DFT results

crystal	space group	system	method	result
Ge3O8Zn2	#12	(100) slab, 4.8 Å thick film	GW (G0W0@PBE)	calculated band gap 5.66 eV
Rh2Y2Zn	#15	(100) slab, 9.5 Å thick film	HSE12s	calculated band gap 0.00 eV
IrNi2CuAl4	Pmm2	neutral Ir vacancy (next to 8 Al, 3 Cu and 3 Ir), 32-atom cell	r²SCAN+rVV10	density of states within about 0.4 eV of the Fermi level 0.321 states/eV per atom
Mg3ZnO4	Imm2	(100) surface, 5.2 Å film	HSE06	calculated smallest direct gap 3.798 eV